Simulation summary

hydroxylated monoclinic HfO2(001), with 7.6 bridging OH per nm², then modified (OH replaced by F: 0.9 per nm²), recoil ejection of F from the surface, kick along the outward normal to the F atom, which has 2 F-Hf bonds to the surface and lies 0.60 Å below the highest atom, 1.06 nm² cell at 0 K, one trajectory after a recoil of 9.518 eV / r2SCAN molecular dynamics (remark: the fragment may still share charge with the slab where its flight was stopped) / atomic-sphere-projected spin magnetic moment of the fluorine at 5.58 fs into the trajectory 0.00 Bohr magnetons / atomic-sphere-projected spin magnetic moment of the fluorine at 11.61 fs into the trajectory 0.00 Bohr magnetons / atomic-sphere-projected spin magnetic moment of the fluorine at 17.13 fs into the trajectory 0.00 Bohr magnetons / atomic-sphere-projected spin magnetic moment of the fluorine at 24.39 fs into the trajectory 0.00 Bohr magnetons / atomic-sphere-projected spin magnetic moment of the fluorine at 32.31 fs into the trajectory 0.00 Bohr magnetons / atomic-sphere-projected spin magnetic moment of the fluorine at 39.35 fs into the trajectory 0.00 Bohr magnetons
α-cristobalite SiO2(101) with 4.9 single silanols per nm², reaction O-Zr(C5H5)(NMe2)2* + O3 → O-Zr(C5H5)(NMe2)(NMeCH2-OOOH)* (oxidant's insertion; following O-H* + ZrCp(NMe2)3 → O-Zr(C5H5)(NMe2)2* + HNMe2; the grafted Zr is bonded to one O of the surface), 1.63 nm² cell / r2SCAN+rVV10 (remark: not checked against measurements) / reaction energy ΔE, separated reactants → product -2.71 eV